First-principles data

1. 4H-SiC, S<sub>C</sub>-C<sub>Si</sub> complex, 4H polytype, charge 0, Cs symmetry, atom: the defect's C, with 3 C as neighbours: r²SCAN Einstein wavenumber ν̃_E in the stiffest direction with the remaining atoms held fixed 727 cm⁻¹, middle principal Einstein frequency of the atom with the rest of the lattice held fixed 713 cm⁻¹, lowest principal Einstein frequency of the atom with the rest of the lattice held fixed 517 cm⁻¹